First-principles data

Ti8Fe2ZnCd [I4/mmm], +1.5% uniaxial strain along [001], other dimensions held; r²SCAN; density of states within about 0.4 eV of the Fermi level 0.719 states/eV per atom; energy relative to the unstrained cell 1.854 meV/atom; uniaxial stress, positive in tension 2.360 GPa
Ge1 Pt1 Sr1 Zn2 [I4mm], on the lattice of SrMg2PtGe; HSE06; computed band gap 0.0 eV
Mg2 Pd2 Sc1 [C2/m]; BEEF-vdW; density of states within about 0.2 eV of the Fermi level 0.583 states/eV per atom
As2 Bi4 Ga3 In3 [Pmm2]; PBEsol; density of states within about 0.4 eV of the Fermi level 0.139 states/eV per atom
In2 Te1 [Cmcm]; optB86b-vdW; density of states within about 0.2 eV of the Fermi level 0.414 states/eV per atom
low-temperature orthorhombic sodium cyanide [Pmmn]; MACE-MPA-0 (machine-learned potential); formation energy -0.3 eV per atom; vs experiment: NaCN (Fm-3m): formation enthalpy -87.5 kJ/mol (298 K)
Ca1 Ga1 Zn1 Zr1 [F4̄3m]; SCAN+rVV10; formation energy -0.3 eV per atom
Ag2 Cl6 Pb1 Sr1 [R3̄], -1.5% uniaxial strain along [1-100]; r2SCAN+rVV10; volume 28 Å³ per atom